First-principles data

O interstitial in low-density amorphous InGaZnO4 (5.53 g/cm³) (site forming a peroxide in charge state 0, one O bonded to Zn (2.09 Å) and In (2.12 Å), the other to Zn (2.14 Å) and In (2.15 Å)) was studied in HSE06 (relaxed in HSE06) (remark: a learned potential made the glass; not checked against measurements, and a related check on crystals missed; the RPA puts such levels lower in energy; one site in one model), where its (0/2-) level's depth below the conduction band minimum equals 1.46 eV.
The etch step (*Si)2(*SiF)SiF + HF(g) → (*Si)(*SiF)SiF2 + *SiH (HF breaking the Si-Si back bond; doped with As; As in place of a subsurface Si, two bonds from the site) on (2×1) Si(100) with one fluorine atom chemisorbed on each atom of the surface dimers (simulation box with 1.18 nm² in-plane area) was studied in rev-vdW-DF2//r²SCAN+rVV10 (remark: not checked against measurements; a state is metallic, and so sensitive to the k-mesh; for very heavy doping, and the dopant's effect is uncertain by about 0.1 eV), where its energy change on forming the product from the separated reactants equals -0.61 eV.
TiBr3 adsorbed on N/Ti-terminated TiN(100) was studied in RPBE//rev-vdW-DF2 (remark: the same calculation in rev-vdW-DF2 missed its lab check on binding energies), where its harmonic Gibbs free energy of adsorption at 10 Pa and 200 °C equals -0.38 eV, its harmonic Gibbs free energy of adsorption at 10 Pa and 300 °C equals -0.10 eV and its harmonic Gibbs free energy of adsorption at 10 Pa and 400 °C equals 0.18 eV.
SiH2(NHtBu)2 adsorbed on bare monoclinic HfO2(-111) (non-dissociative adsorption, θ = 0.76 nm⁻²) was studied in r²SCAN+rVV10 (remark: at best metastable, as a reacted form is lower in r2SCAN+rVV10), where its shortest bond length between an N atom of the adsorbate and an Hf atom of the surface equals 2.42 angstrom, its shortest bond length between an H atom of the adsorbate and an Hf atom of the surface equals 2.06 angstrom, its shortest bond length between an Si atom of the adsorbate and an O atom of the surface equals 1.74 angstrom, its shortest H···O hydrogen-bond distance (adsorbate N-H donor) equals 2.24 angstrom, its maximum adsorption-induced Si–H bond length change equals 0.195 angstrom and its maximum adsorption-induced Si–N bond length change equals 0.136 angstrom.
Within optB88-vdW//rev-vdW-DF2, atomic Ru adsorbed on Ru(0001) precovered with 1.9 C6H6 per nm² (1.59 nm² cell) (remark: the same calculation in rev-vdW-DF2 missed its lab check on clean surfaces; the clean surface's cell may differ in width) is found to have a ΔE_ads relative to the clean surface (positive = weaker adsorption) of 0.35 eV.
Within HSE06-D3(BJ)//r²SCAN+rVV10, MoO2Cl2 adsorbed on a full inhibitor layer of ethanol (bound by EtOH + OH* → C2H5O* + H2O; 3.4 per nm²) on amorphous SiO2 with 4.1 OH/nm² (1.45 nm² of surface per supercell) (remark: not checked against measurements; one patch of a glass that a learned potential made; the slab has a lower form) is found to have an adsorption energy for molecular (undissociated) adsorption, negative if favourable of -0.70 eV.
Within LAK with a full core hole on r²SCAN geometries, an O atom (neighbours In at 2.04 Å (which has 4 O), In at 2.09 Å (5 O), In at 2.14 Å (4 O)) in amorphous In2O3 (defect-free, quenched sample 3, 1 eV broadening, energy scale calibrated to ZnO's measured peak) (remark: not checked against measurements; a learned potential made the glass) is found to have an oxygen K-edge photoabsorption cross section at peak 1 of 3 of 0.87 Mb, a X-ray absorption cross-section σ at the 2nd of 3 O K-edge peaks of 0.87 Mb and a photoabsorption cross-section σ at the 3rd of 3 O K-edge peaks of 0.32 Mb.
The reaction [C2H5O]* + Ru(EtCp)2 → EtCp* + [C2H5O]Ru(EtCp) (Ru(EtCp)2 = bis(ethylcyclopentadienyl)ruthenium) at a full inhibitor layer of ethanol (bound by EtOH → C2H5O* + ½ H2; 5.9 per nm²) on clean (110) facet of Mo (1.54 nm² supercell, gas pressure 10 Pa) was studied in transition-state theory on optB88-vdW//r²SCAN+rVV10 (remark: not checked against measurements; a structure isn't fully relaxed; an inhibitor lifts off the surface, over an unknown barrier; from a constrained structure, not a true saddle; with estimated vibrations), where its log10 k_fwd (k_fwd in s⁻¹, adsorbed reactant) at 250 °C equals -38.8.
Within r²SCAN+rVV10, sphalerite-type AlN with Y occupying 8.33% of the cation sublattice (stress-free, Al44Y4N48 SQS supercell, one configuration) is found to have an ECN of Al of 4.0, a mean bond length of aluminum atoms of 1.901 angstrom, an ECN of Y of 4.0, a mean bond length of yttrium atoms of 2.187 angstrom, an ECN of N of 3.8 and a mean bond length of nitrogen atoms of 1.908 angstrom.
SiCl2OC(CH3)(CHC(CH3)(O)) adsorption on Co/Si-terminated CoSi(100) was studied in rev-vdW-DF2 (remark: this method missed its lab check), where its E_f vs. CH4(g), H2O(g), SiH4(g), HCl(g) and H2(g) equals 0.35 eV.
The reaction H2O(g) → O(surface) + H2(g) on tungsten (110) surface, bare before adsorption, with 1.2 × 10¹⁴ O atoms/cm² adsorbed (periodic surface cell, 0.85 nm² in area) was studied in RPBE//r²SCAN+rVV10 (remark: r2SCAN+rVV10 missed its lab check), where its mean differential reaction energy over the range from zero to this coverage equals -1.45 eV.